Computed values

compound	space group	case	functional	result
monoclinic ZrHf3Se6Te2	Cm, monoclinic	isolated sheet, 1L	r2SCAN+D3(BJ)	IP 5.2 eV
Sc3Ru2Ni	P4/mmm	-	r2SCAN+SOC	DOS within ~0.4 eV of E_F 0.516 states/eV per atom
tetragonal NiRuMo2(100)	I4/mmm, tetragonal	3.8-Å-thick slab	rMS-RPBEl	calculated band gap E_g 0.0 eV
orthorhombic Co3Si(100)	Pmmn, orthorhombic	4.0-Å-thick slab	DFT-PBEsol	electron work function 5.0 eV
orthorhombic CuMgCa	Pbcm, orthorhombic	-	MACE-MPA-0 (machine-learned potential)	volume per atom 24 Å³/atom
L12 TaRh3	Pm-3m	Fe substituting for Ta, 1 in 8	DFT-HSE06	DOS within ~0.4 eV of E_F 0.392 states/eV per atom; spin polarization around the Fermi energy 5.00 %; net spin magnetic moment per cell 4.619 Bohr magnetons; largest on-site spin moment 3.858 Bohr magnetons
RhAuCuZn	F-43m	(110) surface, 4.3 Å film	DFT-r2SCAN	calculated band gap E_g 0.0 eV
D019 WIr3	P63/mmc	(10-10) surface, 14.3 Å film	r2SCAN+D3(BJ)-ATM	electron work function 5.1 eV